DFT results

gadolinium-doped Hf0.5Zr0.5O2 in the polar Pca2_1 phase, Gd on 12.5% of cation sites with compensating V_O on 3.12% of O sites, coherent with the (111) plane of the polar phase at +2% biaxial strain, in its own most stable orientation, one SQS supercell (Hf14Zr14Gd4O62) / r²SCAN+rVV10 (remark: the best-oriented polar phase is strongly distorted) / effective coordination number of Gd: 6.7 / mean bond length of Gd: 2.330 Å / effective coordination number of Hf: 6.4 / mean bond length of Hf: 2.133 Å / effective coordination number of Zr: 6.4 / mean bond length of Zr: 2.147 Å